## In2Si2S5O (space group Cm, #8), lattice fixed to that of Al2Si2S5O
HSE06 results
average nearest-neighbor distance: 2.010 Å
average distance from the In site to its first coordination shell: 2.175 Å

## Ti6CuP2 (titanium copper phosphide) (space group P-62m, #189)
TM results
heat of formation: -0.76 eV/atom

## Pt2S3Te (space group C2/m, #12)
rMS-RPBEl results
remark: doubtful: it includes the strain energy of another functional's geometry
energy relative to the ordered Pm structure: -22.63 meV per atom

## ZnBH5 (space group C2/c, #15)
GLLB-SC results
remark: doubtful
hole effective mass m_h* harmonically averaged over directions: 2.121 m_e